First-principles data

r2SCAN meta-GGA gives Rh$_{3}$IrAl$_{4}$ (P4/mmm) a length of lattice vector a of 2.980 Å, a c-axis length of 11.94 Å, a crystallographic density D$_{x}$ of 9.537 g/cm3, an average distance from each atom to its closest neighbor of 2.579 Å, a minimum first-shell distance around Rh of 2.575 Å and a distance from rhodium to the furthest atom in its first coordination sphere of 2.581 Å.